DFT results

Sc2WRu5Si2 (P4/mbm, tetragonal); r²SCAN; ε_1 at 633 nm 22; ε_2 at 633 nm 29